First-principles data

formula; space group; case; theory; remark; surface energy [J/m²]
Fe1 Ge1 Mn2; No. 216; (110) slab, thickness t = 4.0 Å; HSE06; doubtful: it includes the strain energy of another functional's geometry; 0.15